First-principles data

Compound, Symmetry, System, Functional, Remark, Result
one In adatom on freestanding perfect h-BN monolayer with the in-plane lattice expanded by 4% biaxially, -, -, rev-vdW-DF2 on r²SCAN+rVV10 geometries, the same calculation in r2SCAN+rVV10 missed its lab check, "adsorption energy at the most stable site, relative to the isolated atom (positive = bound) 0.33 eV; saddle-point energy for passing through, measured from the free-atom limit 7.71 eV"
Rh, "Fm-3m, no. 225", "Cu_Rh + C_i defect complex, supercell size: 108 sites", PBEsol on rescaled r²SCAN geometries, not checked against measurements, binding energy Eb in the most energetically favorable arrangement identified (positive values indicate attraction) 0.150 eV
Ru, P63/mmc, "Al-F pair (Al on Ru's site and F off-centre on a vacant Ru site), 96-site supercell, 1.86 Å apart, on lattice sites 2.65 Å apart, sharing 2 host neighbours, F beside 2 Ru", PBEsol on rescaled r²SCAN geometries, "the same calculation in r2SCAN missed its lab check on indium's pairs in Cu and Ag; may include binding to the vacancy beside F; the interaction reaches far, so further shells and periodic images may matter", pair binding energy (positive when binding is favorable) 0.755 eV
RuAl, "Pm-3m, no. 221", "H-O interstitial pair, CsCl structure type, 108 lattice sites, pair separation 2.99 Å, no common host nearest neighbours, H with 2 Ru and 2 Al nearest neighbours, O with 2 Al and 2 Ru", PBEsol on rescaled r²SCAN geometries, not checked against measurements, pair binding energy (positive when binding is favorable) -0.023 eV
Mo, "Im-3m, no. 229", "W_Mo + N_i defect complex, supercell size: 108 sites", r2SCAN meta-GGA, not checked against measurements, binding energy Eb in the most energetically favorable arrangement identified (positive values indicate attraction) 0.015 eV
Ir, "Fm-3m, no. 225", "Mn_Ir + H_i defect complex, supercell of 108 sites, pair distance 1.76 Å, 3 shared host neighbours, H with 3 neighbouring Ir", RPBE on rescaled r²SCAN geometries, not checked against measurements, pair binding energy (positive when binding is favorable) 0.054 eV
Cu, "Fm-3m, no. 225", "Zr-F complex formed by replacing two Cu atoms with one Zr and one F, supercell size: 108 sites", PBEsol on rescaled r²SCAN geometries, "the same calculation in r2SCAN missed its lab check on indium's pairs in Cu and Ag; the interaction reaches far, so further shells and periodic images may matter", binding energy Eb in the most energetically favorable arrangement identified (positive values indicate attraction) 0.946 eV
"single F atom on freestanding graphene with one N-substituted nanopore (six-carbon ring removed, all 6 rim C atoms replaced)", -, -, r²SCAN+rVV10, barely checked against measurements, "adsorption energy at the most favorable site (isolated-atom reference, positive if exothermic) 1.57 eV; adsorption energy vs ½ F2 at the lowest-energy site -0.73 eV; deepest-site energy referenced to an adatom on the defect-free sheet -0.06 eV"
CuAl2, "I4/mcm, no. 140", "Ru_Cu + N_i defect complex, θ-phase, 96 lattice sites per supercell, pair distance 5.71 Å, sharing no host neighbours, N sitting next to 4 Al atoms", PBEsol on rescaled r²SCAN geometries, not checked against measurements; may not be converged with the k-mesh, pair binding energy (positive when binding is favorable) 0.005 eV
one Si atom on free-standing graphene with a six-atom hole (one ring) whose 6 rim atoms each carry one F, -, -, rev-vdW-DF2 on r²SCAN+rVV10 geometries, barely checked against measurements; a lower state that displaces an atom of the sheet isn't counted, "adsorption energy at the most favorable site (isolated-atom reference, positive if exothermic) 1.58 eV; deepest-site energy referenced to an adatom on the defect-free sheet -0.90 eV"
one Nb atom on substrate-free monolayer 1H-WSe2 with a W-centred vacancy including three of its first-shell Se atoms (cut from the top face), -, -, RPBE on r²SCAN+rVV10 geometries, the same calculation in r2SCAN+rVV10 missed its lab check, "adsorption energy at the most stable site, relative to the isolated atom (positive = bound) 7.94 eV; energy relative to an adatom on the pristine sheet at its deepest site -6.71 eV"
Al, "Fm-3m, no. 225", "Mo_Al + N_i defect complex, 108-site supercell, pair separation 4.29 Å, 1 common host neighbor, N coordinated by 4 Al", RPBE on rescaled r²SCAN geometries, "not checked against measurements; the interaction reaches far, so further shells and periodic images may matter; may not be converged with the k-mesh", pair binding energy (positive when binding is favorable) 0.097 eV
isolated Bi atom on a suspended pristine 1T-ZrS2 monolayer, -, -, HSE06+rVV10 on r²SCAN+rVV10 geometries, the same calculation in r2SCAN+rVV10 missed its lab check; may not be converged, "adsorption energy at the most stable site, relative to the isolated atom (positive = bound) 0.51 eV"
one Zr atom on free-standing monolayer 1H-TaS2 with O in place of one S of the upper face, -, -, RPBE on rev-vdW-DF2 geometries, the same calculation in r2SCAN+rVV10 missed its lab check, "adsorption energy at the most stable site, relative to the isolated atom (positive = bound) 7.06 eV; saddle-point energy for passing through, measured from the free-atom limit -3.97 eV; energy relative to an adatom on the pristine sheet at its deepest site -0.51 eV; energy of the penetration transition state referenced to the adatom on the pristine sheet 2.58 eV"
"one Ca atom on an ideal, vacancy-free GaS ML membrane (freestanding)", -, -, rev-vdW-DF2 on r²SCAN+rVV10 geometries, the same calculation in r2SCAN+rVV10 missed its lab check, "adsorption energy at the most stable site, relative to the isolated atom (positive = bound) 1.59 eV; saddle-point energy for passing through, measured from the free-atom limit 0.88 eV"
one lead atom on an unsupported 1T-phase TiS2 monolayer with one sulfur vacancy on the upper side, -, -, RPBE on r²SCAN+rVV10 geometries, the same calculation in r2SCAN+rVV10 missed its lab check, "adsorption energy at the most stable site, relative to the isolated atom (positive = bound) 2.53 eV; saddle-point energy for passing through, measured from the free-atom limit 1.13 eV; energy relative to an adatom on the pristine sheet at its deepest site 0.23 eV; energy of the penetration transition state referenced to the adatom on the pristine sheet 3.89 eV"
NiSi, Pnma, "C-H pair (C off-centre on a vacant Ni site and interstitial H), MnP type structure, 96-site supercell", RPBE on rescaled r²SCAN geometries, "not checked against measurements; may include binding to the vacancy beside C; the interaction reaches far, so further shells and periodic images may matter", binding energy Eb in the most energetically favorable arrangement identified (positive values indicate attraction) 0.988 eV
single Zn atom on freestanding GaS monolayer with one S vacancy in the top S layer, -, -, r²SCAN+rVV10, this method missed its lab check; may not be converged; a lower state that displaces an atom of the sheet isn't counted, "adsorption energy at the most stable site, relative to the isolated atom (positive = bound) 0.47 eV; ΔE at the most stable site vs. bulk Zn 1.22 eV; energy relative to an adatom on the pristine sheet at its deepest site -0.35 eV"
Ag, Fm-3m, "In-Ni pair (In on Ag's site and Ni on Ag's site), 108-site supercell, 2.76 Å apart, on lattice sites 2.90 Å apart, sharing 4 host neighbours", PBEsol on rescaled r²SCAN geometries, the same calculation in r2SCAN missed its lab check on indium's pairs in Cu and Ag, pair binding energy (positive when binding is favorable) 0.097 eV
"one Nb atom on free-standing monolayer 1T-PtSe2 with two Se vacancies, one in each face and as close as they can be", -, -, rev-vdW-DF2 on r²SCAN+rVV10 geometries, the same calculation in r2SCAN+rVV10 missed its lab check; may not be converged; a lower state that displaces an atom of the sheet isn't counted, "adsorption energy at the most stable site, relative to the isolated atom (positive = bound) 7.26 eV"
one B atom on free-standing monolayer 1H-WS2 with one S vacancy in the upper face, -, -, r²SCAN+rVV10, barely checked against measurements, "adsorption energy at the most favorable site (isolated-atom reference, positive if exothermic) 5.15 eV; deepest-site energy referenced to an adatom on the defect-free sheet -3.10 eV"
one Cd atom on free-standing monolayer 1T-HfSe2 with one Se vacancy in the upper face, -, -, HSE06+rVV10 on r²SCAN+rVV10 geometries, the same calculation in r2SCAN+rVV10 missed its lab check, "adsorption energy at the most stable site, relative to the isolated atom (positive = bound) 1.36 eV; saddle-point energy for passing through, measured from the free-atom limit 1.52 eV; energy relative to an adatom on the pristine sheet at its deepest site -1.10 eV; energy of the penetration transition state referenced to the adatom on the pristine sheet 1.78 eV"
Nb, Im-3m, "Ta-O pair (Ta on Nb's site and interstitial O), 108-site supercell, 3.69 Å apart, sharing 2 host neighbours, O beside 6 Nb", PBEsol on rescaled r²SCAN geometries, not checked against measurements, pair binding energy (positive when binding is favorable) 0.003 eV
one strontium atom on an unsupported 1T-phase HfS2 monolayer with one sulfur vacancy on the upper side, -, -, RPBE on r²SCAN+rVV10 geometries, the same calculation in r2SCAN+rVV10 missed its lab check, "adsorption energy at the most stable site, relative to the isolated atom (positive = bound) 2.73 eV; energy relative to an adatom on the pristine sheet at its deepest site 0.17 eV"
lone strontium atom on a free-standing one-layer h-BN membrane with a 21.8° pentagon/heptagon tilt grain boundary of the N-N bonded type, -, -, HSE06+rVV10 on r²SCAN+rVV10 geometries, the same calculation in r2SCAN+rVV10 missed its lab check, "adsorption energy at the most stable site, relative to the isolated atom (positive = bound) 1.54 eV; saddle-point energy for passing through, measured from the free-atom limit 3.87 eV; energy relative to an adatom on the pristine sheet at its deepest site -1.31 eV; energy of the penetration transition state referenced to the adatom on the pristine sheet 4.10 eV"
lone H atom on free-standing monolayer h-BN with a hexagonal hole made by removing the six atoms of one ring, -, -, rev-vdW-DF2 on r²SCAN+rVV10 geometries, barely checked against measurements, "adsorption energy at the most favorable site (isolated-atom reference, positive if exothermic) 3.64 eV; adsorption energy vs ½ H2 at the lowest-energy site -1.22 eV; deepest-site energy referenced to an adatom on the defect-free sheet -3.56 eV"
one N atom on a free-standing hexagonal BN monolayer with two adjacent atoms missing, -, -, r²SCAN+rVV10, barely checked against measurements, "adsorption energy at the most favorable site (isolated-atom reference, positive if exothermic) 6.80 eV; adsorption energy vs ½ N2 at the lowest-energy site -2.03 eV; deepest-site energy referenced to an adatom on the defect-free sheet -6.62 eV"
"single C atom on free-standing h-BN (monolayer), four-atom vacancy of one N and its three neighbours, 6 rim–H terminations", -, -, rev-vdW-DF2 on r²SCAN+rVV10 geometries, barely checked against measurements; a lower state that displaces an atom of the sheet isn't counted, "adsorption energy at the most favorable site (isolated-atom reference, positive if exothermic) 3.34 eV; deepest-site energy referenced to an adatom on the defect-free sheet -2.19 eV"
one Re atom on free-standing monolayer 1T-PtS2 with one S vacancy in the upper face, -, -, r²SCAN+rVV10, this method missed its lab check; a lower state that displaces an atom of the sheet isn't counted; a site away from the opening is lower, "adsorption energy at the most stable site, relative to the isolated atom (positive = bound) 5.16 eV; ΔE at the most stable site vs. bulk Re 2.80 eV"